Y₄AlGe₈ (Pmm2) was studied in r2SCAN, where its volume-normalized absorption cross section of a small nanosphere in water (400–700 nm) equals 15 μm²/μm³ and its volume-normalized absorption cross section of a small nanosphere in water (700–1350 nm) equals 4.0 μm²/μm³.
Within r2SCAN, CaPdP (Pmc2₁) is found to have a volume-normalized absorption cross section of a small nanosphere in water (400–700 nm) of 13 μm²/μm³ and a volume-normalized absorption cross section of a small nanosphere in water (700–1350 nm) of 2.3 μm²/μm³.
Within r2SCAN, CuInTiSe₃ (Cmcm) is found to have a volume-normalized absorption cross section of a small nanosphere in water (400–700 nm) of 15 μm²/μm³ and a volume-normalized absorption cross section of a small nanosphere in water (700–1350 nm) of 4.1 μm²/μm³.
Sr₃Au₃Sn₂ (Cmcm) was studied in r2SCAN, where its volume-normalized absorption cross section of a small nanosphere in water (400–700 nm) equals 23 μm²/μm³ and its volume-normalized absorption cross section of a small nanosphere in water (700–1350 nm) equals 7.5 μm²/μm³.